## MoTe₂ (molybdenum telluride), two-dimensional crystal, -2.4% in-plane biaxial strain
HSE06 results
IP: 5.12 eV

## MnBiSbTe4, sheet
HSEsol results
IP: 5.09 eV

## BiSc5Se2Te7, sheet
BLYP results
remark: doubtful
IP: 5.39 eV

## ScBiSe2Te, sheet
PW91 results
remark: doubtful
IP: 4.98 eV

## Sb₂Se₃, two-dimensional crystal
RPBE results
IP: 5.12 eV

## GeSe, two-dimensional crystal, -3% in-plane biaxial strain
LDA results
remark: doubtful: the k-points may have missed a band edge, or a crossing of bands
IP: 3.94 eV

## GeS, two-dimensional crystal, -0.5% in-plane biaxial strain
HSE06@PBE results
IP: 5.36 eV

## GeSb₂Te₄, two-dimensional crystal
HSE06@PBE results
IP: 4.85 eV

## TaReS2Se2, sheet
PW91 results
IP: 5.47 eV

## Ga₃As₂N, two-dimensional crystal, with the lattice vectors of Ga₃P₂N
HSE03 results
IP: 4.93 eV

## GeBi₂Te₄, two-dimensional crystal
PBEsol results
remark: doubtful
IP: 4.65 eV

## PbO, sheet, +6% uniaxial strain in its plane, at right angles to a shortest lattice vector, other dimensions held
HSE06 results
IP: 5.05 eV

## CaZnCl₄ (calcium zinc chloride), two-dimensional crystal, +0.75% in-plane biaxial strain
revPBE+D3 results
IP: 7.84 eV

## AsI3, sheet
r²SCAN results
IP: 6.47 eV

## HfSeO, two-dimensional crystal, +1% in-plane biaxial strain
PBEsol results
remark: doubtful
IP: 3.67 eV

## SnO, sheet
LDA results
IP: 5.52 eV

## AlNbAs₂Br₂, two-dimensional crystal
PBE results
remark: doubtful
IP: 5.45 eV

## ScBiSb₂Te₆, two-dimensional crystal, +0.5% in-plane biaxial strain
r²SCAN results
remark: doubtful
IP: 4.98 eV

## PbTiCl₃I₃, two-dimensional crystal, +1.6% in-plane biaxial strain
r²SCAN+rVV10 results
remark: doubtful
IP: 6.73 eV

## HfZrSn₂Se₈ (hafnium zirconium tin selenide), two-dimensional crystal, with the lattice vectors of HfZrSn₂S₈
LDA results
IP: 5.70 eV

## InGaS2, sheet, +3% uniaxial strain in its plane, at right angles to a shortest lattice vector, other dimensions held
MS2 results
remark: doubtful
IP: 6.30 eV

## GeSb₂SeTe₃, two-dimensional crystal, +4% in-plane biaxial strain
HSE06@PBE results
remark: doubtful
IP: 5.04 eV

## MoSSe, two-dimensional crystal
PBEsol results
remark: doubtful
IP: 6.05 eV

## GeSnS2Se2, sheet, -1.2% biaxial strain in its plane
HSE06 results
IP: 6.17 eV

## W2Se3S, sheet
r²SCAN results
remark: doubtful
IP: 5.30 eV

## MoSe2, sheet, +0.5% biaxial strain in its plane
r²SCAN+rVV10 results
IP: 5.56 eV

## YOBr, two-dimensional crystal, with the lattice vectors of SbOBr
PBEsol results
IP: 7.19 eV

## SnGeO4, sheet, +1.6% uniaxial strain along a shortest lattice vector
PBE+D3(BJ) results
IP: 8.49 eV

## CdSnO₂ (cadmium tin oxide), two-dimensional crystal
PBE results
remark: doubtful
IP: 3.69 eV

## WTe2, sheet
LAK results
IP: 4.71 eV

## In₃GaSe₃S, two-dimensional crystal, -0.75% in-plane biaxial strain
PBEsol results
IP: 6.08 eV

## SbNbC₂, two-dimensional crystal
PBE+SOC results
remark: doubtful
IP: 5.79 eV